Relaxed structures from a DFT study of HfCp(NH)Cl adsorbed on Hf/N-terminated HfN(100)

They can include metastable forms and reference structures, such as a clean host or a free molecule. Learned potentials proposed many of the starting structures, and made any amorphous part.

A slab (C5ClH6Hf41N41), relaxed in rev-vdW-DF2 with the first 40 atoms held:
94
Lattice="10.1277 0 0 0 10.1277 0 0 0 25" pbc="T T F"
N 0.01 0 6
Hf 5.074 0 6
N 3.048 1.013 6
Hf 8.112 1.013 6
Hf 1.023 2.026 6
N 6.087 2.026 6
Hf 4.061 3.038 6
N 9.125 3.038 6
N 2.035 4.051 6
Hf 7.099 4.051 6
Hf 0.01 5.064 6
N 5.074 5.064 6
Hf 3.048 6.077 6
N 8.112 6.077 6
N 1.023 7.089 6
Hf 6.087 7.089 6
N 4.061 8.102 6
Hf 9.125 8.102 6
Hf 2.035 9.115 6
N 7.099 9.115 6
Hf 0.01 0 8.265
N 5.074 0 8.265
Hf 3.048 1.013 8.265
N 8.112 1.013 8.265
N 1.023 2.026 8.265
Hf 6.087 2.026 8.265
N 4.061 3.038 8.265
Hf 9.125 3.038 8.265
Hf 2.035 4.051 8.265
N 7.099 4.051 8.265
N 0.01 5.064 8.265
Hf 5.074 5.064 8.265
N 3.048 6.077 8.265
Hf 8.112 6.077 8.265
Hf 1.023 7.089 8.265
N 6.087 7.089 8.265
Hf 4.061 8.102 8.265
N 9.125 8.102 8.265
N 2.035 9.115 8.265
Hf 7.099 9.115 8.265
Hf 8.138 1.021 10.516
Hf 4.043 3.033 10.515
Hf 7.125 4.034 10.517
Hf 0.017 5.026 10.518
Hf 3.043 6.06 10.51
Hf 6.088 7.087 10.52
Hf 9.131 8.104 10.523
Hf 2.031 9.129 10.52
Hf 5.072 10.126 10.519
N 0.013 0.007 10.576
N 3.039 1.019 10.577
N 6.09 2.024 10.562
N 9.114 3.035 10.559
N 2.039 4.053 10.561
N 5.081 5.055 10.558
N 8.119 6.07 10.565
N 1.025 7.077 10.558
N 4.055 8.094 10.553
N 7.105 9.119 10.559
Hf 1.01 2.039 10.657
Hf 6.087 2.016 12.7
Hf 5.085 5.064 12.697
Hf 8.109 6.084 12.707
Hf 1.034 7.075 12.69
Hf 4.074 8.085 12.698
Hf 7.083 9.101 12.703
Hf 3.103 0.978 12.757
N 8.09 0.984 12.771
N 4.092 3.031 12.795
Hf 2.076 4.068 12.821
N 7.081 4.055 12.811
N 0.014 5.08 12.783
N 3.063 6.09 12.794
N 9.126 8.082 12.849
N 2.051 9.085 12.816
Hf 0.005 10.065 12.776
N 1.021 2.031 12.889
Hf 9.091 3.051 12.945
N 6.089 7.076 12.854
N 5.087 10.116 12.859
N 9.242 2.905 15.022
Hf 0.91 2.004 15.094
H 0.18 8.976 15.198
Cl 2.302 4.081 15.428
H 2.806 9.58 15.548
H 8.54 3.001 15.757
C 0.576 9.816 15.778
C 1.97 10.076 16.036
C 9.95 0.474 16.71
H 8.866 0.494 16.781
C 2.048 0.911 17.07
C 0.726 1.231 17.492
H 2.964 1.347 17.464
H 0.459 1.951 18.262

A slab (C5ClH6Hf41N41), relaxed in rev-vdW-DF2 with the first 40 atoms held:
94
Lattice="10.1277 0 0 0 10.1277 0 0 0 25" pbc="T T F"
N 0.01 0 6
Hf 5.074 0 6
N 3.048 1.013 6
Hf 8.112 1.013 6
Hf 1.023 2.026 6
N 6.087 2.026 6
Hf 4.061 3.038 6
N 9.125 3.038 6
N 2.035 4.051 6
Hf 7.099 4.051 6
Hf 0.01 5.064 6
N 5.074 5.064 6
Hf 3.048 6.077 6
N 8.112 6.077 6
N 1.023 7.089 6
Hf 6.087 7.089 6
N 4.061 8.102 6
Hf 9.125 8.102 6
Hf 2.035 9.115 6
N 7.099 9.115 6
Hf 0.01 0 8.265
N 5.074 0 8.265
Hf 3.048 1.013 8.265
N 8.112 1.013 8.265
N 1.023 2.026 8.265
Hf 6.087 2.026 8.265
N 4.061 3.038 8.265
Hf 9.125 3.038 8.265
Hf 2.035 4.051 8.265
N 7.099 4.051 8.265
N 0.01 5.064 8.265
Hf 5.074 5.064 8.265
N 3.048 6.077 8.265
Hf 8.112 6.077 8.265
Hf 1.023 7.089 8.265
N 6.087 7.089 8.265
Hf 4.061 8.102 8.265
N 9.125 8.102 8.265
N 2.035 9.115 8.265
Hf 7.099 9.115 8.265
Hf 8.109 1.009 10.521
Hf 1.026 2.004 10.514
Hf 4.051 3.023 10.514
Hf 7.1 4.049 10.52
Hf 0.008 5.071 10.521
Hf 3.042 6.103 10.516
Hf 6.06 7.103 10.512
Hf 9.139 8.1 10.521
Hf 5.038 10.116 10.518
N 3.042 1.016 10.565
N 6.077 2.018 10.56
N 9.13 3.035 10.557
N 2.033 4.052 10.562
N 5.065 5.062 10.563
N 8.099 6.081 10.552
N 1.03 7.095 10.573
N 4.068 8.095 10.557
N 7.091 9.114 10.56
N 0.017 10.12 10.58
Hf 2.054 9.109 10.657
Hf 6.094 2.03 12.702
Hf 9.107 3.047 12.707
Hf 2.026 4.042 12.694
Hf 5.073 5.049 12.699
Hf 8.089 6.066 12.694
Hf 7.091 9.114 12.698
N 5.084 0.013 12.782
Hf 10.078 0.023 12.758
Hf 3.044 1.053 12.823
N 0.997 2.038 12.79
N 4.062 3.059 12.797
N 3.04 6.036 12.773
Hf 0.974 7.046 12.776
N 6.098 7.073 12.808
N 9.091 8.093 12.818
N 8.094 1.012 12.86
N 7.086 4.051 12.854
N 10.124 5.048 12.851
Hf 4.091 8.08 12.942
N 2.042 9.118 12.889
N 3.893 8.119 15.019
Hf 2.088 8.999 15.094
H 0.025 6.497 15.167
Cl 2.894 1.239 15.432
H 9.042 8.949 15.556
C 0.457 7.316 15.754
H 4.393 7.613 15.753
C 9.944 8.576 16.036
H 2.216 6.328 16.738
C 1.541 7.179 16.682
C 0.537 9.206 17.078
H 0.327 0.063 17.489
C 1.596 8.343 17.484
H 2.331 8.555 18.256

A slab (C5ClH6Hf41N41), relaxed in rev-vdW-DF2 with the first 40 atoms held:
94
Lattice="10.1277 0 0 0 10.1277 0 0 0 25" pbc="T T F"
N 0.01 0 6
Hf 5.074 0 6
N 3.048 1.013 6
Hf 8.112 1.013 6
Hf 1.023 2.026 6
N 6.087 2.026 6
Hf 4.061 3.038 6
N 9.125 3.038 6
N 2.035 4.051 6
Hf 7.099 4.051 6
Hf 0.01 5.064 6
N 5.074 5.064 6
Hf 3.048 6.077 6
N 8.112 6.077 6
N 1.023 7.089 6
Hf 6.087 7.089 6
N 4.061 8.102 6
Hf 9.125 8.102 6
Hf 2.035 9.115 6
N 7.099 9.115 6
Hf 0.01 0 8.265
N 5.074 0 8.265
Hf 3.048 1.013 8.265
N 8.112 1.013 8.265
N 1.023 2.026 8.265
Hf 6.087 2.026 8.265
N 4.061 3.038 8.265
Hf 9.125 3.038 8.265
Hf 2.035 4.051 8.265
N 7.099 4.051 8.265
N 0.01 5.064 8.265
Hf 5.074 5.064 8.265
N 3.048 6.077 8.265
Hf 8.112 6.077 8.265
Hf 1.023 7.089 8.265
N 6.087 7.089 8.265
Hf 4.061 8.102 8.265
N 9.125 8.102 8.265
N 2.035 9.115 8.265
Hf 7.099 9.115 8.265
Hf 5.076 0.014 10.521
Hf 8.105 1.011 10.522
Hf 1.045 2.029 10.514
Hf 7.074 4.044 10.516
Hf 0.026 5.054 10.514
Hf 3.06 6.04 10.518
Hf 6.074 7.063 10.512
Hf 9.127 8.103 10.52
Hf 2.04 9.112 10.521
N 0.013 0.005 10.557
N 3.056 1.019 10.58
N 6.081 2.032 10.572
N 9.124 3.035 10.562
N 2.033 4.045 10.565
N 5.081 5.071 10.557
N 8.115 6.068 10.562
N 1.031 7.08 10.56
N 4.063 8.093 10.56
N 7.096 9.102 10.552
Hf 4.068 3.057 10.657
Hf 9.134 3.029 12.694
Hf 8.128 6.076 12.699
Hf 1.019 7.097 12.702
Hf 4.062 8.094 12.698
Hf 7.11 9.092 12.693
Hf 0.001 10.11 12.707
Hf 3.026 0.953 12.758
N 8.129 0.999 12.849
N 1.01 2 12.79
Hf 6.13 1.977 12.777
Hf 1.996 4.047 12.823
N 7.14 4.043 12.774
N 10.118 5.065 12.798
N 3.035 6.087 12.782
N 6.103 7.101 12.808
N 5.083 10.093 12.817
N 4.059 3.044 12.889
Hf 5.097 5.094 12.941
N 9.125 8.089 12.854
N 2.037 9.097 12.859
N 5.056 4.901 15.018
H 6.691 1.032 15.138
Hf 4.183 3.092 15.093
Cl 1.812 3.89 15.435
H 4.245 10.048 15.557
C 5.877 1.467 15.73
H 5.563 5.398 15.751
C 4.622 0.824 16.032
C 6.026 2.551 16.657
H 6.875 3.227 16.7
C 4.006 1.543 17.082
H 3.028 1.33 17.509
C 4.873 2.603 17.476
H 4.671 3.338 18.251
